Computed values

According to HISS, H_i near the pseudomorphic Si0.5Ge0.5/Si(001) interface (1.4 Å into Si from interface 1, 2 Si bonds at q = +1, 1 Si bonds at q = -1) (remark: one site in one model; a metastable level in HSE06; the same calculation in HSE06 missed its lab check) has a trap energy E_T − E_V for the +1/0 transition, with respect to the Si0.5Ge0.5 valence band of 0.68 eV and a trap energy E_T − E_V for the 0/-1 transition, with respect to the Si0.5Ge0.5 valence band of 0.21 eV.
According to HSE, a near-interface Si dangling bond with one Ge and two Si back-bonds at SiO2-covered Si0.5Ge0.5(001) strained to Si (d_int = 0.8 Å (in Si0.5Ge0.5, from interface #2)) (remark: one site in one model; one charge is only metastable; this method failed its lab check on Si and SiC) has a trap energy E_T − E_V for the +1/0 transition, with respect to the Si0.5Ge0.5 valence band of -0.44 eV, a CTL (+1/0) depth below the Si0.5Ge0.5 CBM of 1.17 eV, a (+1/0) charge transition level above the VBM of amorphous SiO2 of 4.24 eV and an E_CBM(a-SiO2) − ε(+1/0) of 3.23 eV.